| formula | space group | method | remark | result |
|---|---|---|---|---|
| ML GaTe/Cu3Au (111) | - | r2SCAN+rVV10 | - | work of separation without relaxation 0.739 J/m²; height of the monolayer above the substrate surface 2.60 angstrom; contact work function 4.87 eV; vacuum-level shift ΔE_vac upon sheet adsorption -0.778 eV |
| TiN(001) on LiF(001) (rock salt structure) | - | r2SCAN+rVV10 with HSE06 band edges | - | barrier height Φ_Bn 4.40 eV |
| W (110)/orthorhombic perovskite-type LaScO3 (001) interface | - | r2SCAN+rVV10 | - | interfacial spacing d 1.46 angstrom |
| hexagonal Re (10-11)/B1 MgO (100) | - | r2SCAN+rVV10 | this method failed a lab check: work of separation | separation work 1.32 J/m² |
| hexagonal Al5C3N (0001)/rhombohedral MoS2 (0001) | - | r2SCAN+rVV10 | - | separation work 0.770 J/m²; shortest nearest-neighbor distance across the interface 2.60 angstrom; interfacial dipole -1.06 eV |
| cubic Sc4C3 (100)/tetragonal SrO2 (001) | - | r2SCAN+rVV10 | - | separation work 4.86 J/m²; shortest nearest-neighbor distance across the interface 1.39 angstrom; interfacial dipole -0.0104 eV |
| fcc Co (100)/orthorhombic BaCO3 (101) Schottky contact | - | r2SCAN+rVV10 with HSE06 band edges | this method failed a lab check: a barrier's change between two metals on one substrate | barrier height Φ_Bn 2.75 eV; barrier height Φ_Bp 3.52 eV |
| monoclinic Al2O3 (100) with a mullite-type Bi2Al4O9 (100) overlayer | - | r2SCAN+rVV10 with HSE06 band edges | - | valence-band edge of Bi2Al4O9 above that of Al2O3 2.11 eV; conduction-band edge of Bi2Al4O9 above that of Al2O3 -0.667 eV |
| orthorhombic NiSi (111)/trigonal Sm2O2S (01-11) | - | r2SCAN+rVV10 | this method failed a lab check: work of separation | separation work 1.28 J/m² |
| monoclinic MgGeO3 (110) with an orthorhombic K2PtS2 (001) overlayer | - | r2SCAN+rVV10 with HSE06 band edges | - | valence-band edge of K2PtS2 above that of MgGeO3 3.95 eV; conduction-band edge of K2PtS2 above that of MgGeO3 1.77 eV |
| cubic CaF2 (110)/cubic GaP (110) | - | r2SCAN+rVV10 | - | separation work 0.807 J/m²; shortest nearest-neighbor distance across the interface 2.03 angstrom; interfacial dipole -2.68 eV |
| tetragonal BaO2 (110) with a cubic ZnTe (110) overlayer, coincidence cell 2 | - | r2SCAN+rVV10 with HSE06 band edges | - | valence-band edge of ZnTe above that of BaO2 -0.406 eV; conduction-band edge of ZnTe above that of BaO2 -2.23 eV |
| hexagonal MoS2 (0001)/trigonal SrSb2O6 (11-20) | - | r2SCAN+rVV10 | - | separation work 0.342 J/m²; shortest nearest-neighbor distance across the interface 2.97 angstrom; interfacial dipole -0.237 eV |
| rhombohedral Ba2PCl (01-12)/hexagonal MoTe2 (0001), coincidence cell 2 | - | r2SCAN+rVV10 | - | separation work 0.366 J/m²; shortest nearest-neighbor distance across the interface 3.57 angstrom; interfacial dipole -2.21 eV |
| P21/m Nb2Se3(10-1) on Fm-3m PbS(110) | - | r2SCAN+rVV10 with HSE06 band edges | this method failed a lab check: a barrier's change between two metals on one substrate | barrier height Φ_Bp 0.142 eV |
| hexagonal YSi2 (10-11)/tetragonal SnO2 (100) | - | r2SCAN+rVV10 | - | shortest nearest-neighbor distance across the interface 1.65 angstrom; interfacial dipole -1.91 eV |
| tetragonal ordered MgTe0.75Se0.25 | P-4m2 | r2SCAN+rVV10 | - | elastic shear modulus 14 GPa; Young's modulus E 37 GPa |
| P3m1 CuScS2(11-20) on P63mc CdS(10-10) | - | r2SCAN+rVV10 | - | separation work 0.991 J/m²; shortest nearest-neighbor distance across the interface 2.51 angstrom; interfacial dipole -0.602 eV |
| orthorhombic CaAg (010)/orthorhombic SrCO3 (001) | - | r2SCAN+rVV10 | this method failed a lab check: work of separation | separation work 0.637 J/m² |
| cubic SiGe (110) with a cubic SrTe (100) overlayer | - | r2SCAN+rVV10 with HSE06 band edges | - | valence-band edge of SrTe above that of SiGe -0.869 eV; conduction-band edge of SrTe above that of SiGe 0.321 eV |
| P42/mnm TaO2(100) on Ibam Ti6Ge5(110) | - | r2SCAN+rVV10 | - | separation work 2.26 J/m²; shortest nearest-neighbor distance across the interface 1.88 angstrom; work function difference (TaO2 minus Ti6Ge5) 0.329 eV |
| orthorhombic YGe3 (010)/cubic BP (100) | - | r2SCAN+rVV10 | - | shortest nearest-neighbor distance across the interface 2.04 angstrom |
| PtSe2 on PtTe2 | - | r2SCAN+rVV10 with HSE06 band edges | this method failed a lab check: barrier for holes | valence-band edge of PtTe2 above that of PtSe2 1.12 eV |
| Au3Pd gate on ZrO2 | - | r2SCAN meta-GGA | a learned potential made the glass; this method failed a lab check: effective work function on HfO₂ | effective metal work function 4.99 eV |
| P42/mnm ZnF2(100) on R-3m CuGaO2(11-20) | - | r2SCAN+rVV10 with HSE06 band edges | - | valence-band edge of ZnF2 above that of CuGaO2 -3.35 eV; conduction-band edge of ZnF2 above that of CuGaO2 0.364 eV |
| hexagonal C (0001)/γ-Ca2GeO4 (100) | - | r2SCAN+rVV10 | - | shortest nearest-neighbor distance across the interface 2.82 angstrom; interfacial dipole 0.000379 eV |
| L12 TmIn3 (100)/cubic SrSe (100) | - | r2SCAN+rVV10 | - | shortest nearest-neighbor distance across the interface 2.89 angstrom; interfacial dipole 1.23 eV |
| hexagonal Zr (10-11)/monoclinic As2Se3 (010) Schottky contact | - | r2SCAN+rVV10 with HSE06 band edges | this method failed a lab check: a barrier's change between two metals on one substrate | barrier height Φ_Bn 1.17 eV; barrier height Φ_Bp 0.796 eV |
| face-centered cubic Au (110)/tetragonal AgAlSe2 (101) Schottky contact | - | r2SCAN+rVV10 with HSE06 band edges | this method failed a lab check: a barrier's change between two metals on one substrate | barrier height Φ_Bn 1.11 eV; barrier height Φ_Bp 1.20 eV |
| antimonene on MoSi2N4 | - | r2SCAN+rVV10 with HSE06 band edges | this method failed a lab check: barrier for holes | valence-band edge of MoSi2N4 above that of antimonene -1.15 eV |
| D03 Fe3Si (110)/α-Al (110) | - | r2SCAN+rVV10 | - | separation work 3.14 J/m²; shortest nearest-neighbor distance across the interface 2.42 angstrom; work function difference (Fe3Si minus Al) 0.609 eV |
| rutile-type RuO2 (110)/tetragonal CdZnTe2 (001) [zincblende (100)] | - | r2SCAN+rVV10 | this method failed a lab check: work of separation | separation work 0.921 J/m² |